DFT results

* GaInZnO<sub>4</sub> (R3m): GW (G0W0 from r²SCAN) computed bandgap 3.5 eV; vs experiment: GaInZnO4 (phase not stated): band gap 3.4 eV
* Ga<sub>2</sub>CuV (P4/mmm): DFT (r2SCAN) crystal density 7.90 g cm⁻³, decomposition energy ΔE<sub>d</sub> (compound minus competing phases) 16 meV atom⁻¹, cohesion energy 3.77 eV/atom, density of states at the Fermi level 0.28 per eV per atom
* PtAcSb (F-43m): DFT (r2SCAN) magnetization M 0.0 μB per atom
* Be<sub>4</sub>TeSe<sub>3</sub> (I-42m): vdW-DF-cx mean atomic volume 18 Å³ per atom